Simulation summary

[LDA on r2SCAN+rVV10 geometries] free-standing (001) slab of polar orthorhombic (Pca21) Hf0.5Zr0.5O2 with 8 cation layers, [001] polar axis, Hf and Zr on alternating atomic planes, adsorption of 2 H2O per face plus transfer of 1 H⁺ from the positive to the negative face in each 26 Å² cell (remark: not checked against measurements): surface formation energy (mean of both faces, relative to the crystal and free H2O at 0 K) = -0.61 J/m^2, E_rel w.r.t. monoclinic P21/c bulk and H2O(g) at 0 K = -83.0 meV per cation, relative energy of the parent bulk polymorph, referenced to bulk monoclinic P21/c = 43.9 meV per cation
[one-shot HSE06 on r2SCAN+rVV10 orbitals and geometries] free-standing (001) slab of monoclinic (P21/c) ZrO2 with 6 cation layers, NH3 adsorbed on both faces, 1 per 27 Å² on each (remark: not checked against measurements): surface formation energy (mean of both faces, relative to the crystal and free NH3 at 0 K) = 0.78 J/m^2, E_rel w.r.t. monoclinic P21/c bulk and NH3(g) at 0 K = 218.5 meV per cation, mean NH3 uptake energy per molecule, relative to the adsorbate-free film (negative if downhill) = -1.162 eV
[PBEsol on r2SCAN+rVV10 geometries] free-standing (001) slab of monoclinic (P21/c) HfO2 with 6 cation layers, 1 × (2 N replacing 3 O) per surface in a 26 Å² cell (remark: not checked against measurements): surface formation energy (mean of both faces, relative to the crystal and free NH3 and H2O at 0 K) = 4.70 J/m^2, E_rel w.r.t. bulk monoclinic P21/c, NH3(g) and H2O(g) at 0 K = 1287.9 meV per cation, energy to replace 3 O of the bare film with 2 N, using NH3 and producing H2O (negative if favored) = 4.931 eV, absolute value of the vacuum-level discontinuity across the film = 0.00 eV